At the TPSS level, WTaSe3Te (space group P3m1) (-2.4% uniaxial strain along [11-20]) shows a density of states within about 0.2 eV of the Fermi level of 0.690 states/eV per atom.
According to PBEsol+D3(BJ), a sheet of BN has a hole mass (harmonic mean over directions) of 0.630 m_e.
According to GGA-PBE, Os2CdZn4Ga (space group R-3m) (at 4 GPa) has a lattice constant a of 4.353 Å, a lattice constant c of 21.42 Å, a density of 11.68 g/cm³, a mean distance to the nearest neighbour of 2.630 Å, a shortest distance from Os to its first shell of neighbours of 2.603 Å and a longest distance from Os to its first shell of neighbours of 3.120 Å.
At the r²SCAN level, Au2CuSn3 (space group P63/mmc) (-1.5% biaxial strain in the (0001) plane) shows a volume of 21.1 Å³/atom.
According to EAM (force field), Fe5Co4Pd (space group No. 123) ((001) plane strained biaxially by +2%) (remark: doubtful: it relaxed to a cell whose proportions differ from the given one's by over 8%) has an energy relative to the unstrained cell of 3.439 meV/atom and a mean in-plane stress, positive in tension of 2.501 GPa.
According to PET-OMAD-S (machine-learned potential), ordered Zn0.5Hg0.5Te (space group No. 160) (remark: without LO-TO splitting) has a highest zone-center phonon frequency of 174 cm-1.
According to GGA-PBEsol, TiTaVSi6 (space group P2) (+1% uniaxial strain along [010]) has a theoretical band gap of 0.00 eV.
According to optB88-vdW, BiAlSb2Te6 (space group R3m) (+0.8% biaxial strain in the (0001) plane) has a volume of 33.5 Å³/atom.